Calculated properties

* clean Mo(110) surface, reaction [O]* + Mo(CO)6 → [O]Mo(CO)5* + CO at a full inhibitor layer of CF3COOH (bound by CF3COOH → C2OF3* + O* + ½ H2; 3.9 per nm²), 1.54 nm² supercell: r²SCAN+rVV10 q_B(reacting O, TS) from Bader charge analysis -1.07 e, q_B(reacting Mo, TS) from Bader charge analysis 1.40 e, q_B(reacting C, TS) from Bader charge analysis 1.17 e
* bare monoclinic HfO2(001), ordered monolayer of the carboxylic acid C13H26O2 (R-COOH → RCOO* + H*, R = dodecyl, H* on a surface anion), 2.53 molecules per nm², 2 per cell: r²SCAN+rVV10 on rev-vdW-DF2 geometries (remark: not checked against measurements; includes a rearrangement of the surface) monolayer formation energy per molecule from the uncoated substrate and the vapor (negative values favorable) -3.76 eV
* alpha-cristobalite SiO₂ (101) surface, single silanol coverage 4.9 /nm², reaction O-SiH2(NEt2)* + H2O → O-SiH2(OH)* + HNEt2 (co-reactant's ligand exchange; following O-H* + SiH2(NEt2)2 → O-SiH2(NEt2)* + HNEt2; the grafted Si is bonded to one O of the surface), 1.63 nm² surface cell: HSE06-D3(BJ)//r²SCAN+rVV10 (remark: not checked against measurements) binding energy before reaction (negative if bound) -0.70 eV, E_rxn (separated products vs. separated reactants) -0.21 eV, E_rxn at the most stable site found (separated products vs. separated reactants) -0.45 eV, energy of reaction from isolated reactants to adsorbed products, before any product desorbs -1.11 eV, desorption energy of the gaseous product 0.90 eV
* non-crystalline InGaZnO₄, O atom (bonded to 2 In and 1 Zn; 3.45 Å from the defect) at interstitial H (charge +1; as a hydroxyl; nearest metals In at 2.5 Å, In at 2.7 Å, In at 2.7 Å, Ga at 2.7 Å and Ga at 2.8 Å): HSE06 on r²SCAN geometries (remark: such values missed their lab check; a learned potential made the glass) ¹⁷O quadrupolar coupling constant C_Q 5.92 MHz
* MgO (space group Fm-3m), N on O's site, in its lowest form at each charge: HSE06 (remark: not checked against measurements) isotropic elastic dipole in charge state -1 with the Fermi level at the VBM (positive for lattice expansion) 5.2 eV
* ZnO, layered hexagonal, buckling suppressed by constraint, Mg dopant on 50% of cation sites, +3% biaxial strain relative to the wurtzite phase's (0001) plane, one Zn₂₄Mg₂₄O₄₈ SQS cell: PBEsol (remark: not checked against measurements) unit-cell dimension a 3.352 angstrom, lattice parameter c 4.460 angstrom
* clean Rh(111) surface, reaction HfCl4 → HfCl3* + Cl*, A = 0.99 nm², P = 10 Pa: transition-state theory on optB88-vdW//r²SCAN+rVV10 (remark: r2SCAN+rVV10 missed its lab check on sticking probabilities; its electronic state is in doubt; r2SCAN+rVV10's magnetism here may be an artefact; the product can fall back, so it assumes a further step that takes 1 s) log10 of net reaction events per site per second at 150 °C, disregarding competing reactions -1.2, log10 of net reaction events per site per second at 250 °C, disregarding competing reactions -0.9, log10 of net reaction events per site per second at 350 °C, disregarding competing reactions -0.7, log10 of net reaction events per site per second at 450 °C, disregarding competing reactions -0.6
* the gas-phase reaction SbI3 + HF → SbFI2 + HI: CCSD(T)//PBE0-D3(BJ) (remark: not checked against measurements; the barrier from the reactants' complex may be much higher) one-step activation enthalpy at 298 K relative to the separated reactants 80.6 kJ mol⁻¹
* Ge (space group Fd3̄m), stretched along [100] with all other stress components relaxed to a constant 2 GPa hydrostatic tension, stress and strain in excess of their hydrostatic values: r²SCAN enthalpy change ΔH at a tensile strain of 15% 149.0 meV atom⁻¹, enthalpy change ΔH at a tensile strain of 17.5% 196.2 meV atom⁻¹, enthalpy change ΔH at a tensile strain of 20% 247.0 meV atom⁻¹, enthalpy change ΔH at a tensile strain of 22.5% 300.8 meV atom⁻¹, enthalpy change ΔH at a tensile strain of 25% 356.7 meV atom⁻¹, enthalpy change ΔH at a tensile strain of 27.5% 413.6 meV atom⁻¹
* OH-terminated amorphous TiO₂ (4.1 OH nm⁻²), bis(ethylcyclopentadienyl)ruthenium adsorbed on a full inhibitor layer of 3-hexyne (bound by hexyne + H* → C6H11*; 2.7 per nm²), 1.46 nm² supercell: optB88-vdW//r²SCAN+rVV10 (remark: not checked against measurements; one patch of a glass that a learned potential made) adsorption energy for molecular (undissociated) adsorption, negative if favorable -0.91 eV
* cyclic C(CH(CH₃)₂)CH₂CH₂C(CH₃)CHCH adsorbed on Ru(101̄5): optB88-vdW//rev-vdW-DF2 (remark: the same calculation in rev-vdW-DF2 missed its lab check on binding energies) ΔG_ads (harmonic approximation, 200 °C, 10 Pa) -1.76 eV, ΔG_ads (harmonic approximation, 300 °C, 10 Pa) -1.45 eV, ΔG_ads (harmonic approximation, 400 °C, 10 Pa) -1.14 eV
* MoSi₂ (space group I4/mmm), Fe_Mo: r²SCAN relaxation volume in a 225-site supercell -3.6 Å³, distance from the point-defect atom to the closest silicon atom 2.56 angstrom, Bader charge of the Fe defect atom 0.09 e, local magnetic moment of the Fe defect atom, positive when parallel to the cell's total moment 1.79 Bohr magnetons
* the gas-phase ion-pair formation e⁻ + Al(NMe3) → Al⁻ + NMe3⁺ + e⁻: B2GP-PLYP-D3(BJ)//ωB97X-D3(BJ) (remark: not checked against measurements) 0 K thermochemical limit for the reaction 8.05 eV
* non-crystalline In₂O₃, O atom (of a hydroxyl; neighbours In at 2.27 Å (which has 4 O), In at 2.32 Å (5 O), In at 2.34 Å (5 O); H at 0.993 Å; 0.99 Å from the defect) at interstitial H (charge -1; as a hydroxyl; nearest metals In at 2.6 Å, In at 2.7 Å, In at 2.8 Å, In at 2.8 Å and In at 3.1 Å): LAK ΔSCF on r²SCAN geometries (remark: a learned potential made the glass; it may ionize in a larger cell; metals trap two of the electrons, and in HSE06 such forms are almost never as stable as charge +1; includes a lasting rearrangement of the glass; without the cell's charged background, about 0.2 eV higher per unit of positive charge) XPS chemical shift ΔE_b of the O 1s level relative to its mean in the defect-free film 1.46 eV
* gaseous SeH(NMe2), name: (dimethylamido)hydridoselenium: ωB97X-D3(BJ) central atom–ligand distance d(Se–H) 1.482 angstrom, r(Se-N) 1.833 angstrom, angle H-Se-N 98 deg
* Mo native oxide, modeled as a-MoO₃ with 4.1 OH/nm², reaction O-H* + MoO2Cl2 → O-MoOCl2(OH)*, 1.46 nm² supercell: r²SCAN+rVV10 (remark: not checked against measurements; one patch of a glass that a learned potential made) ΔE_rxn (separated reactants → adsorbed products, surface annealed) -0.45 eV
* amorphous oxide with a metal composition of In:Ga:Zn = 1:4:1, O atom (bonded to 1 In and 2 Ga; 3.86 Å from the defect) at interstitial H (charge -1; as H on metal; nearest metals Ga at 1.6 Å, Ga at 2.5 Å, In at 2.7 Å, Ga at 2.9 Å and Ga at 3.4 Å): r²SCAN (remark: not checked against measurements; a learned potential made the glass; usually not the lowest form at this charge; without the cell's charged background, about 0.2 eV higher per unit of positive charge; with the core hole its sign may differ) initial-state O 1s binding energy relative to the average for oxygen in the defect-free film 0.18 eV, initial-state contribution to the O 1s binding energy shift, referenced to the same atom with no defect present -0.09 eV
* bare Co(0001), O atom (bonded to 3 Co of the surface; one of 2 alike) of reacted O2 (split into 2 × O (on Co)), coverage 1.19 per nm²: r²SCAN on r²SCAN+rVV10 geometries (remark: other products may be lower) ground-state Bader charge of O -0.96 e, atoms-in-molecules (AIM) charge on O with the core vacancy present and its charge counted -0.70 e, ground-state spin moment on the oxygen atom 0.20 Bohr magnetons, local spin magnetic moment on O in the core-hole state 0.10 Bohr magnetons, core-hole-induced increase in the adsorbate's Bader electron count (overestimates CT) 0.75
* C (space group Fd3̄m), [100] compression with full transverse and shear relaxation: r²SCAN lateral strain ε_lat parallel to [010] at 12% axial shortening 2.1 %, lateral strain ε_lat parallel to [010] at 14% axial shortening 2.7 %, lateral strain ε_lat parallel to [010] at 16% axial shortening 3.3 %, lateral strain ε_lat parallel to [010] at 18% axial shortening 4.2 %, lateral strain ε_lat parallel to [010] at 20% axial shortening 5.1 %, lateral strain ε_lat parallel to [010] at 22% axial shortening 6.1 %
* amorphous In-Zn oxide (In:Zn = 1:1), O atom (bonded to 3 In and 1 Zn; 3.08 Å from the defect) at an O vacancy (charge 0; the missing O was bonded to 1 In and 3 Zn; nearest metals In at 1.5 Å, Zn at 1.7 Å, Zn at 2.4 Å, Zn at 2.4 Å and In at 3.4 Å): HSE06 on r²SCAN geometries (remark: such values missed their lab check; a learned potential made the glass) ¹⁷O quadrupolar coupling constant C_Q -0.82 MHz
* GaAs, Hᵢ–B_Ga complex, charge 0, C3v symmetry, local vibrational mode: the highest of 4, mainly a stretch of B-H: PBEsol at r²SCAN's lattice vibrational wavenumber in the harmonic approximation using a cell with 64 sites and a single k point 1850 cm-1
* isolated Be⁰–Sr⁰ atom pair, lowest-energy electronic solution found, vs. two non-interacting atoms: scalar-relativistic CCSD(T) (remark: not checked against measurements) interaction potential at an internuclear distance of 0.35 Å 962.6 eV, interaction potential at an internuclear distance of 0.4 Å 693.1 eV, interaction potential at an internuclear distance of 0.45 Å 507.4 eV, interaction potential at an internuclear distance of 0.5 Å 379.2 eV, interaction potential at an internuclear distance of 0.6 Å 226.0 eV, interaction potential at an internuclear distance of 0.7 Å 144.5 eV
* zinc-blende GeSi, Ca_Ge, ordered structure, charge state -2, off-center Ca: HSE06 (partly with r²SCAN force constants) + T-matrix (remark: not checked against measurements; from a small supercell, whose images affect the defect strongly; the real, disordered material conducts heat much less well) phonon frequency at the scattering resonance 1.9 THz
* an isolated pair of neutral Al and Mn atoms, lowest electronic state found, positive if the Mn end is positive: scalar-relativistic r²SCAN dipole moment function μ(R) at R = 1 Å 2.69 D, dipole moment function μ(R) at R = 1.1 Å 2.93 D, dipole moment function μ(R) at R = 1.2 Å -0.90 D, dipole moment function μ(R) at R = 1.3 Å -0.32 D, dipole moment function μ(R) at R = 1.4 Å 0.06 D, dipole moment function μ(R) at R = 1.5 Å 0.34 D